First-principles data

| crystal | system | theory | remark | result |
|---|---|---|---|---|
| amorphous In-Ga-Zn oxide (In:Ga:Zn = 2:2:1) | O atom (bonded to 3 In; 2.54 Å from the defect) at interstitial H (charge -1; as H on metal; nearest metals Ga at 1.8 Å, In at 2.0 Å, In at 2.7 Å, In at 3.0 Å and Ga at 3.0 Å) | LAK on r²SCAN geometries | such values missed their lab check; a learned potential made the glass; usually not the lowest form at this charge; the sign means little, as η is near 1 | quadrupole coupling C_Q of ¹⁷O -3.88 MHz |
| bare Cu(111) as against amorphous HfO2 with 6.7 × 10¹⁴ OH/cm² | initial uptake of (cyclopentadienyl)tris(dimethylamido)hafnium after the inhibitor butanethiol (100 Pa; a full layer wherever it stays), partial pressure of the precursor: 10 Pa | transition-state theory on r²SCAN+rVV10 (no better than guessing on published processes) | this method missed its lab check on sticking probabilities; first steps on ideal surfaces, not a film's selectivity; one patch of a glass that a learned potential made; the limits are for a further step that takes 1 s or no time; this approach missed its lab check on selectivity; uptake on Cu(111) is rough; uptake on HfO2 may be too low | lower limit of log10 of the uptake rate on Cu(111) over that on HfO2 (150 °C) -28.0; lower limit of log10 of the uptake rate on Cu(111) over that on HfO2 (250 °C) -23.0; upper limit of log10 of the uptake rate on Cu(111) over that on HfO2 (150 °C) -26.5; upper limit of log10 of the uptake rate on Cu(111) over that on HfO2 (250 °C) -21.8 |